Simulation summary

| formula | case | functional | remark | net Rh deposition per ALD cycle at 100 °C [atoms/nm²] |
|---|---|---|---|---|
| plasma-free ALD of Rh metal on Rh(111) with [RhCl(PF3)2]2 and HCHO | doses: 10 Pa for 2 s then 100 Pa for 10 s, with 5 s purges | a mean-field microkinetic model on RPBE//rev-vdW-DF2 (worse than guessing on published processes) | this model missed its lab check; no growth of Rh; that may be false, as this functional puts deposition too far uphill | 0.092 |